First-principles data

crystal  symmetry  case  theory  remark  result
K2BaMnV2O8  P-3m1, #164  neutral missing vanadium atom, supercell size: 28 atoms  r2SCAN meta-GGA  -  average outward displacement of the defect's nearest neighbors 0.309 angstrom; maximum displacement of a host atom from its unrelaxed position 1.460 angstrom
Tl2S2Te  Cmc21  (110) surface, 11.9 Å film  mTASK  -  ionization potential 4.35 eV
Pb3Sn3S4Se2  Cm, #8  -  DFT (PBEsol)  -  atomic volume 25.5 Å3/atom
Ti4InSnC2  P-6m2  (11-20) surface, 6.2 Å film  HSE12s  -  E_vac − EF 3.60 eV
SnGe4Se4Te  Cm, #8  neutral missing Ge atom (site 4 of 4), 30-atom supercell, referenced to the pure elements  DFT (PBEsol)  -  formation energy E_f 0.37 eV
Pt3Ni5  C2/m, #12  -  r2SCAN meta-GGA  -  unit cell dimension a 11.16 angstrom; lattice parameter b 2.658 angstrom; c 8.760 angstrom
NbVO5  Pnma, #62  Cd atom occupying a vanadium lattice site, site fraction 1/4  HSE06 hybrid DFT  -  calculated gap between the highest occupied and lowest unoccupied levels 1.632 eV; net spin magnetic moment per cell 3 μB; maximum atom-resolved spin moment 1.102 μB
TlI-type TlBr  -  2D sheet, 4L  r²SCAN+rVV10  -  ionization potential 5.37 eV
Mn2GeI6  P-31m, #162  2D sheet, 1-layer slab  DFT-LDA  not the ground state  net spin moment 1.11 μB/atom
CsBrF6  R-3m, #166  -  DFT (PBEsol)  -  calculated largest energy gap near the Fermi level 3.861 eV; calculated gap between the highest occupied and lowest unoccupied levels 3.861 eV
Zr3IrRh2Zn3  P-62m, #189  -  DFT (PBEsol)  -  B0 160 GPa
Y3IrAl3SnGe  P3  neutral C interstitial, 27-atom cell  rev-vdW-DF2  -  electronic DOS in a window of about ±0.4 eV centered on the Fermi energy 0.348 states/eV per atom